Within HSE06, K3(CO3)F in R-3c is found to have a calculated direct band gap of 5.87 eV and a calculated band gap with SOC of 5.87 eV. Within HSE06, SrMn3(P2O7)2 in P21/c is found to have a calculated direct band gap of 5.38 eV.